Simulation summary

initially bare TiN(100), after adsorbing 16.8 F per nm², 0.71 nm² cell by r²SCAN+rVV10 (remark: a rebuilt layer, which a real surface needn't reach; the slab may be too thin) -> mean q_Bader of added F (bound to 2 Ti, at least one of them > 0.6 Å above the F) -0.74 e, average F-Ti bond length for added F bonded to 2 Ti (at least one of them more than 0.6 Å above the F) 1.971 Å
p(2×2) asymmetric-dimer structure of clean Si(100), B2H6 adsorbed, cell footprint 1.18 nm², gas pressure set to 10 Pa by transition-state theory on HSE06-D3(BJ)//r²SCAN+rVV10 (remark: not checked against measurements) -> log10(θ) at adsorption-desorption equilibrium for the intact molecule, 250 °C, reactions ignored -6.7
cubic Mo(320) surface (Im3̄m, no. 229), vicinal to (110), no surface reconstruction by PBEsol (remark: not checked against measurements) -> specific surface energy 3.38 J/m^2; vs observed: Mo (bcc, Im-3m): mean surface energy = 2.2 J/m²
the reaction 3 Ir(C2H4)2Cp(g) + 1/2 Si2Cl6(g) + 3 H2(g) → Ir3Si(s) + 3 CpH(g) + 6 C2H4(g) + 3 HCl(g) by r²SCAN+rVV10//rev-vdW-DF2 (remark: this method missed its lab check, putting depositions too far uphill) -> ΔE_elec of reaction 0.87 eV, ΔG at 200 °C with each gas at 1 bar -3.64 eV, ΔG at 300 °C with each gas at 1 bar -4.55 eV, ΔG at 400 °C with each gas at 1 bar -5.44 eV
AlBrI₂ surface species on an Al₃Ti(110) slab with aluminum termination by rev-vdW-DF2 (remark: this method missed its lab check on binding energies) -> adsorption free energy in the harmonic approximation at 200 °C and 10 Pa -0.99 eV, adsorption free energy in the harmonic approximation at 300 °C and 10 Pa -0.72 eV, adsorption free energy in the harmonic approximation at 400 °C and 10 Pa -0.45 eV
zinc-blende SiGe (F-43m), Nb on Si's site, an ordered alloy, net spin 1 μB at charge 0 and 2 μB at charge -1 by r²SCAN -> mass-weighted atomic displacement between the relaxed 0 and -1 charge states 0.79 amu^½ Å, max. atomic displacement, 0/-1 0.02 Å
dication [Pb(NH₃)₂(H₂O)₂]²⁺ in water, distorted seesaw, singlet by B3LYP-D4/C-PCM with no outer waters -> lead–nitrogen bond distance for the ammine ligand 2.467 Å, shortest Pb–Ow bond distance 2.602 Å, longest Pb–O(aqua) distance 2.608 Å
gas-phase reaction Al(CH3CH(CH3)O)(CH3)2 + cyclo[NHSiH2NHSiH2] → Al(NHSiH2NHSiH2CH3)(CH3CH(CH3)O)(CH3), second reactant: a molecular model of a silazane ring of two Si; surface modeled: silicon nitride by r²SCAN-D4//ωB97X-D3(BJ) (remark: not checked against measurements; the new group bends back onto the metal, which a surface may not allow; a structure keeps a stray imaginary mode) -> enthalpy of reaction at 298 K -168.9 kJ mol⁻¹
interstitial H2O (molecular or as 2 OH) in amorphous InGaZnO₄ quenched at 270 K/ps, at a site beside a void where it rests at charge 0 as two hydroxyls, with O bonded to Ga at 1.88 Å, In at 2.14 Å, and O bonded to Ga at 1.90 Å, In at 2.24 Å by DD-PBE0 (remark: a learned potential made the glass; not checked against measurements, and a related check on crystals missed; one site in one model; includes a lasting rearrangement of the glass) -> ΔE(molecule → 2 OH) -0.44 eV
amorphous phase of In-Ga-Zn-O with 1:3:2 cation stoichiometry, O atom (neighbours Ga at 1.88 Å (which has 4 O), Ga at 1.93 Å (5 O), Zn at 1.93 Å (4 O)), quenched, defect-free, sample ID 1 by r²SCAN ΔSCF (remark: not checked against measurements; a learned potential made the glass) -> O 1s BE shift vs. mean O BE of the defect-free film 0.43 eV
the reaction cyclo[CCH(O)CH2CH2CCHCH2CH]* → cyclo[CCH(O)CH2CH2CCHCHCH]* + H* on Rh(211) by harmonic transition-state theory on optB88-vdW//rev-vdW-DF2 (remark: the same calculation in rev-vdW-DF2 missed its lab check on barriers) -> log10 kf(200 °C) in s⁻¹ 8.1, log10 kf(300 °C) in s⁻¹ 9.0, log10 kf(400 °C) in s⁻¹ 9.6, log10 of the backward rate constant in site⁻¹ s⁻¹ at 300 °C and unit coverages 2.5
amorphous phase of In-Ga-Zn-O with 2:1:1 cation stoichiometry, Zn atom (bonded to 4 O at 1.89 to 2.02 Å), quenched, defect-free, sample ID 5 by r²SCAN with semicore states (remark: such values missed their lab check; a learned potential made the glass) -> electric quadrupole interaction constant C_Q(⁶⁷Zn) 17.2 MHz
Er-doped polar orthorhombic Hf₀.₅Zr₀.₅O₂ (Pca2₁) with Er on 6.25% of cation sites and charge-compensating vacancies on 1.56% of O sites, stress-free, one Hf₁₅Zr₁₅Er₂O₆₃ SQS, homogeneous ferroelectric reversal along the tetragonal-mediated path by r²SCAN+rVV10 (remark: not checked against measurements) -> polarization switching barrier 46.0 meV per formula unit, energy of the polarization-reversed state with respect to the starting state, for a fixed dopant arrangement 14.6 meV per formula unit, Ps along c (ΔP/2) 49.0 μC/cm²
layered hexagonal phase of Al₀.₈₃Sc₀.₁₇N with an indium cation fraction of 16.7%, constrained to stay flat, fully relaxed, single Al₃₂Sc₈In₈N₄₈ SQS by r²SCAN+rVV10 (remark: not checked against measurements) -> a 3.429 Å, c 4.380 Å
fcc Cu Σ13 (431)[1̄11] symmetric tilt grain boundary containing O, one impurity atom per 0.98 nm² by r²SCAN (remark: only its sign was checked against measurements) -> Rice-Wang strengthening energy per solute atom (positive = strengthening, negative = embrittling), solute left at its as-cleaved site -0.54 eV, segregation-induced change in ideal work of fracture per unit area, solute staying at its as-cleaved site -0.09 J/m^2
metathesis reaction SiH₃N(CH₃)₂ + AlI₃ → SiH₂IN(CH₃)₂ + AlHI₂ in the gas phase by PW6B95-D3(BJ)//ωB97X-D3(BJ) (remark: not checked against measurements; the saddle lies below the separated products) -> activation enthalpy at 298 K relative to the separated reactants on the singlet surface 15.4 kJ mol⁻¹
gas-phase reaction GaF2Cl → GaFCl + F by a collision-limit estimate on PBE0-D3(BJ) (remark: not checked against measurements) -> upper-limit estimate of log10(k∞ / s⁻¹) at T = 200 °C -36.2, upper-limit estimate of log10(k∞ / s⁻¹) at T = 300 °C -26.9, upper-limit estimate of log10(k∞ / s⁻¹) at T = 400 °C -20.3
gas-phase dissociative ionization e⁻ + BH(OEt) → BH⁺ + OEt + 2 e⁻ by PBE0-D3(BJ)//ωB97X-D3(BJ) (remark: not checked against measurements; a structure keeps a stray imaginary mode) -> thermodynamic threshold energy at 0 K 14.78 eV
SiH₂Br₂/W(110) adsorption system by rev-vdW-DF2 (remark: some starts fell apart, so it may be short-lived) -> zero-point energy change on adsorption (ΔZPE) -0.04 eV, net Bader charge of the adsorbate -0.77 e, adsorption-induced work function change at a coverage of one adsorbate per 1.14 nm² -0.12 eV, highest harmonic vibrational frequency of the adsorbate 1547 cm^-1
AlHCp adsorbed on Al-terminated RuAl(100) by rev-vdW-DF2 -> shortest Al-Ru distance (adsorbate Al, surface Ru) 2.42 Å, shortest Al-Al bond length at the adsorbate/surface interface 2.55 Å, shortest H-Al distance (adsorbate H, surface Al) 1.79 Å, intramolecular Al–C bond length of the adsorbed species 2.18 Å, longest intra-adsorbate C-C bond length 1.46 Å, intramolecular Al–H bond length of the adsorbed species 1.76 Å
amorphous indium zinc oxide with an atomic In:Zn ratio of 1:1, O atom (bonded to 4 Zn; 3.79 Å from the defect) at interstitial H (charge -1; as a hydroxyl; nearest metals In at 2.3 Å, In at 2.7 Å, Zn at 2.8 Å, In at 2.8 Å and Zn at 3.0 Å) by HSE06 on r²SCAN geometries (remark: such values missed their lab check; a learned potential made the glass; it may ionize in a larger cell; metals trap two of the electrons, and in HSE06 such forms are almost never as stable as charge +1; includes a lasting rearrangement of the glass) -> C_Q (e²qQ/h) of ¹⁷O 1.94 MHz
adsorbed CO₂ on Hf/N-terminated HfN(100) by rev-vdW-DF2 (remark: this method missed its lab check on binding energies; the program warned about an electronic state) -> adsorption free energy in the harmonic approximation at 200 °C and 10 Pa -0.54 eV, adsorption free energy in the harmonic approximation at 300 °C and 10 Pa -0.30 eV, adsorption free energy in the harmonic approximation at 400 °C and 10 Pa -0.06 eV
near-interface N-Si2 dangling bond in the Si₄O₅N₂/Si(001) system, 3.7 Å into the amorphous Si4O5N2 from interface 2, total charge 0, reaction: N-H → bare N + H on a nearby anion by r²SCAN + harmonic transition-state theory (remark: one path at one site in one model; only H's modes are counted; no tunnelling; not checked against measurements) -> hydrogen/deuterium rate ratio of the forward reaction at 125 °C 2.6, hydrogen/deuterium rate ratio of the forward reaction at 400 °C 2.0, factor by which the reverse reaction is faster with hydrogen than with deuterium at 125 °C 2.5, factor by which the reverse reaction is faster with hydrogen than with deuterium at 400 °C 1.9
hydroxylated α-cristobalite SiO₂(101) with 4.9 single silanols per nm², reaction O-H* + BBr3 → O-BBr2* + HBr (first ligand exchange), surface cell area 1.63 nm² by transition-state theory on rev-vdW-DF2//r²SCAN+rVV10 (remark: r2SCAN+rVV10 missed its lab check on barriers) -> log10 of the rate coefficient in s⁻¹ for crossing the barrier out of the adsorbed state at 400 °C 10.8